V3Sr3Ba2O13 (space group No. 2); r2SCAN+U; energy of formation -3.00 eV/atom
SnInPt2NiHf3Sb (space group No. 44); PBEsol; energy of formation -0.79 eV/atom
CrSb2O6 (space group P-3); r2SCAN+U; energy of formation -1.76 eV/atom
In2Hg4Zr2N (space group No. 164); r2SCAN+rVV10; energy of formation -0.52 eV/atom